columbite cadmium metatantalate by HSE06 => calculated smallest valence-to-conduction band separation at the same k-point 5.76 eV
TcFe12 (space group R-3), (14-50) surface by r2SCAN => electron work function 4.20 eV
AgCuCdSiS4 (space group No. 82) by HSE06 => calculated smallest valence-to-conduction band separation at the same k-point 2.12 eV, calculated fundamental gap including spin–orbit effects 2.10 eV
Li4IrO4 (space group No. 87) by r2SCAN => largest site-resolved magnetic moment 1.26 Bohr magnetons, saturation magnetisation μ_0M_s 0.00 T, FM stabilisation energy against the most favourable competing order -9 meV per magnetic atom